Calculations on monoclinic CdHgZn₂S₄ [Cm, #8] (-3.6% biaxial strain in the (010) plane) with PBE yield a hole mass (harmonic mean over directions) of 0.335 m_e, an energy relative to the unstrained cell of 18.02 meV/atom and a mean in-plane stress, positive in tension of -3.220 GPa. Calculations on orthorhombic NaLiMg₂F₆ [Amm2, #38] (at 5 GPa) with r2SCAN yield a volume of 9.6 Å³ per atom.